1. La6AuAs5 [C2/m]: r2SCAN+rVV10 plasma energy ħω_p 1.71 eV, root-mean-square Fermi velocity 2.66 ×10⁵ m/s, λ × ρ_0 47.9 ×10⁻¹⁶ Ω m², ħω_p,min 1.48 eV, maximum plasma energy ħω_p 1.88 eV, ρλ product along the best axis 42.3 ×10⁻¹⁶ Ω m²
2. Ba₃Sr₂Ca₂ [No. 12]: DFT-r2SCAN plasma energy ħω_p 0.91 eV, root-mean-square Fermi velocity 1.81 ×10⁵ m/s, λ × ρ_0 125 ×10⁻¹⁶ Ω m², ħω_p,min 0.67 eV, maximum plasma energy ħω_p 1.05 eV, ρλ product along the best axis 93.5 ×10⁻¹⁶ Ω m²
3. Sc₂Hf₃N₄ [No. 164]: DFT-r2SCAN plasma energy ħω_p 2.97 eV, root-mean-square Fermi velocity 3.56 ×10⁵ m/s, λ × ρ_0 21.2 ×10⁻¹⁶ Ω m², ħω_p,min 2.96 eV, maximum plasma energy ħω_p 2.97 eV, ρλ product along the best axis 21.1 ×10⁻¹⁶ Ω m²
4. Ba2In2Sn3 [C2/m]: DFT-r2SCAN plasma energy ħω_p 3.42 eV, root-mean-square Fermi velocity 6.25 ×10⁵ m/s, λ × ρ_0 28.9 ×10⁻¹⁶ Ω m², ħω_p,min 2.46 eV, maximum plasma energy ħω_p 4.32 eV, ρλ product along the best axis 19.4 ×10⁻¹⁶ Ω m²
5. Y2RuPtAl4 [Amm2]: DFT-r2SCAN plasma energy ħω_p 3.61 eV, root-mean-square Fermi velocity 4.20 ×10⁵ m/s, λ × ρ_0 17.1 ×10⁻¹⁶ Ω m², ħω_p,min 3.13 eV, maximum plasma energy ħω_p 4.35 eV, ρλ product along the best axis 12.2 ×10⁻¹⁶ Ω m²
6. YSc₂MgPt₂ [No. 164]: DFT-r2SCAN plasma energy ħω_p 3.29 eV, root-mean-square Fermi velocity 3.60 ×10⁵ m/s, λ × ρ_0 17.4 ×10⁻¹⁶ Ω m², ħω_p,min 3.04 eV, maximum plasma energy ħω_p 3.41 eV, ρλ product along the best axis 16.6 ×10⁻¹⁶ Ω m²
7. CaSc₄Ni₅ [No. 123]: DFT-r2SCAN plasma energy ħω_p 4.88 eV, root-mean-square Fermi velocity 5.02 ×10⁵ m/s, λ × ρ_0 10.9 ×10⁻¹⁶ Ω m², ħω_p,min 3.49 eV, maximum plasma energy ħω_p 5.44 eV, ρλ product along the best axis 8.96 ×10⁻¹⁶ Ω m²
8. NiS [No. 176]: DFT-r2SCAN plasma energy ħω_p 3.02 eV, root-mean-square Fermi velocity 3.66 ×10⁵ m/s, λ × ρ_0 20.5 ×10⁻¹⁶ Ω m², ħω_p,min 2.43 eV, maximum plasma energy ħω_p 3.93 eV, ρλ product along the best axis 11.6 ×10⁻¹⁶ Ω m²
9. Y3AuC [Pnma]: DFT-r2SCAN plasma energy ħω_p 1.68 eV, root-mean-square Fermi velocity 1.80 ×10⁵ m/s, λ × ρ_0 34.6 ×10⁻¹⁶ Ω m², ħω_p,min 1.37 eV, maximum plasma energy ħω_p 1.91 eV, ρλ product along the best axis 29.5 ×10⁻¹⁶ Ω m²
10. Y₂Ir [No. 62]: DFT-r2SCAN plasma energy ħω_p 2.67 eV, root-mean-square Fermi velocity 2.58 ×10⁵ m/s, λ × ρ_0 19.0 ×10⁻¹⁶ Ω m², ħω_p,min 1.93 eV, maximum plasma energy ħω_p 3.51 eV, ρλ product along the best axis 11.5 ×10⁻¹⁶ Ω m²
11. YGaAl₄ [No. 71]: DFT-r2SCAN plasma energy ħω_p 6.07 eV, root-mean-square Fermi velocity 8.61 ×10⁵ m/s, λ × ρ_0 12.2 ×10⁻¹⁶ Ω m², ħω_p,min 5.55 eV, maximum plasma energy ħω_p 6.40 eV, ρλ product along the best axis 11.1 ×10⁻¹⁶ Ω m²
12. Pt₂AuGe₄ [No. 166]: DFT-r2SCAN plasma energy ħω_p 5.45 eV, root-mean-square Fermi velocity 8.12 ×10⁵ m/s, λ × ρ_0 13.9 ×10⁻¹⁶ Ω m², ħω_p,min 3.95 eV, maximum plasma energy ħω_p 6.07 eV, ρλ product along the best axis 11.4 ×10⁻¹⁶ Ω m²
13. Sr3LaIn2 [Pmc21]: DFT-r2SCAN plasma energy ħω_p 1.54 eV, root-mean-square Fermi velocity 1.69 ×10⁵ m/s, λ × ρ_0 38.9 ×10⁻¹⁶ Ω m², ħω_p,min 1.46 eV, maximum plasma energy ħω_p 1.59 eV, ρλ product along the best axis 33.9 ×10⁻¹⁶ Ω m²
14. Y₆Mg₂₃As [No. 225]: DFT-r2SCAN plasma energy ħω_p 2.59 eV, root-mean-square Fermi velocity 3.16 ×10⁵ m/s, λ × ρ_0 26.6 ×10⁻¹⁶ Ω m²
15. IrMoO₆ [No. 14]: DFT-r2SCAN plasma energy ħω_p 2.44 eV, root-mean-square Fermi velocity 4.38 ×10⁵ m/s, λ × ρ_0 38.5 ×10⁻¹⁶ Ω m², ħω_p,min 0.16 eV, maximum plasma energy ħω_p 3.04 eV, ρλ product along the best axis 24.9 ×10⁻¹⁶ Ω m²
16. Co₂MnS₄ [No. 91]: DFT-r2SCAN plasma energy ħω_p 1.65 eV, root-mean-square Fermi velocity 2.29 ×10⁵ m/s, λ × ρ_0 45.2 ×10⁻¹⁶ Ω m², ħω_p,min 1.63 eV, maximum plasma energy ħω_p 1.70 eV, ρλ product along the best axis 41.4 ×10⁻¹⁶ Ω m²